Computed values

Compound	Symmetry	Case	Method	Remark	Result
Pd2In3	C2/m, no. 12	-	PBEsol	-	electronic DOS in a window of about ±0.4 eV centered on the Fermi energy 0.279 states/eV per atom
WC-type NbN	P-6m2	Ge substituting for Nb, 1 in 18	PBEsol	-	electronic DOS in a window of about ±0.4 eV centered on the Fermi energy 0.243 states/eV per atom
V2W5C2N5	P3m1, no. 156	-	PBEsol	-	electronic DOS in a window of about ±0.4 eV centered on the Fermi energy 0.321 states/eV per atom; isotropic shear modulus μ (Hill approximation) 245.2 GPa; aggregate Young's modulus Y (VRH) 607.3 GPa; second-order elastic constant C11 714.7 GPa; second-order elastic constant C12 189.9 GPa; second-order elastic constant C13 207.6 GPa
Fe	Fm-3m, no. 225	-	HSE06	doubtful	electronic DOS in a window of about ±0.4 eV centered on the Fermi energy 0.925 states/eV per atom
ZrCo4Cu	F-43m, no. 216	Au_{Cu} defect, 1 in 4	BEEF-vdW	-	electronic DOS in a window of about ±0.4 eV centered on the Fermi energy 1.193 states/eV per atom; spin polarisation in the vicinity of the Fermi level -65.67 %; total spin magnetic moment of the cell 18.9 μB; maximum site-projected spin moment 1.355 μB
Mo3Cu4Al4	Cm	Co substituting for Cu (site 4 of 4), 1 in 12	PBEsol	-	electronic DOS in a window of about ±0.4 eV centered on the Fermi energy 0.558 states/eV per atom
FeCo3Ga4	P4/mmm	Al substituting for Ga (next to 4 Co and 4 Fe), 25% Al	PBEsol	-	electronic DOS in a window of about ±0.4 eV centered on the Fermi energy 0.665 states/eV per atom; spin polarisation in the vicinity of the Fermi level -12.48 %; total spin magnetic moment of the cell 0.242 μB; maximum site-projected spin moment 0.294 μB
MoAl5	P6322	-	BEEF-vdW	-	electronic DOS in a window of about ±0.4 eV centered on the Fermi energy 0.205 states/eV per atom
CoZnSb	F-43m	-	LDA	-	electronic DOS in a window of about ±0.4 eV centered on the Fermi energy 0.759 states/eV per atom
HfFe5	F-43m	neutral C interstitial, 24-atom cell	N12	-	electronic DOS in a window of about ±0.4 eV centered on the Fermi energy 1.042 states/eV per atom; spin polarisation in the vicinity of the Fermi level -28.98 %; total spin magnetic moment of the cell 38.8 μB; maximum site-projected spin moment 2.719 μB
HfZr3NbS10	P3m1	-	r2SCAN+D3(BJ)	-	electronic DOS in a window of about ±0.4 eV centered on the Fermi energy 0.202 states/eV per atom
ordered MoRh6Sn0.5Ge0.5	I4/mmm, no. 139	-	optB86b-vdW	-	electronic DOS in a window of about ±0.4 eV centered on the Fermi energy 0.737 states/eV per atom